Formula, Symmetry, Functional, Remark, Result
Be₄RbAs₃, P4/mmm, DFT (LDA), -, volume 17.0 Å3/atom
CuCNTe, P6₃mc, DFT-HSE06, -, computed minimum direct energy gap 2.416 eV; median energy of optical excitations 5.873 eV
Si₆H₁₆O₄P₂, P1̄, DFT (LDA), doubtful: it includes the strain energy of another functional's geometry, ΔE_f -0.60 eV atom⁻¹
In₂B₂N₃P, Imm2, PET-OMat-S (machine-learned potential), -, ΔE_f 0.06 eV atom⁻¹